Calculated properties

* Fe2GaAs2 (space group No. 6): r²SCAN density 5.96 g/cm³, energy above competing phases 263 meV/atom, cohesive energy 3.55 eV/atom, states at Fermi level 0.45 per eV per atom
* P4Se5 (space group No. 33): HSE06+D3 energy of formation -0.04 eV/atom